DFT results

* SnSiO4 in Pc, No. 7, (0 1 0) slab, film 5.3 angstroms in thickness: PBEsol ionization potential (IP) 8.28 eV
* InTe in R3m, sheet, 3 layers: vdW-DF-cx (remark: doubtful) ionization potential (IP) 4.87 eV
* In2GaAlAs4 in Cm, No. 8, (0 1 0) slab, film 8.3 angstroms in thickness: HSE06@PBE ionization potential (IP) 5.39 eV
* ZrHfO4 in I-4m2, No. 119, (1 0 0) slab, film 8.0 angstroms in thickness: PBE ionization potential (IP) 6.72 eV
* Zn2SSe in R3m, No. 160, (11-20) slab, film 7.8 angstroms in thickness: PBE ionization potential (IP) 5.84 eV
* SiGeO4 in Cmmm, (100) surface, 12.3 Å film: optB88-vdW ionization potential (IP) 8.19 eV
* BaSrF2I2 in P21/m, (010) surface, 4.6 Å film: PBE ionization potential (IP) 6.31 eV
* MoSTe in P3m1, sheet, 1 layer: LDA (remark: doubtful) ionization potential (IP) 6.15 eV
* wurtzite InSb in P63mc, (11-20) surface, 4.7 Å film: PBE ionization potential (IP) 4.99 eV [experiment: InSb (F-43m): ionisation energy = 4.9 eV]
* zincblende tin monocarbide in F-43m, No. 216, (1 1 0) slab, slab thickness 5.3 Å, H-passivated: HSE06@PBE ionization potential (IP) 5.15 eV
* cubic tin(IV) oxide in Pa-3, No. 205, (0 0 1) slab, film 10.2 angstroms in thickness: PBE+D3 ionization potential (IP) 7.53 eV [experiment: SnO2 (P42/mnm): ionisation energy = 7.9 eV]
* Al2CS in R-3m, No. 166, (11-20) slab, film 9.6 angstroms in thickness: PBEsol ionization potential (IP) 4.77 eV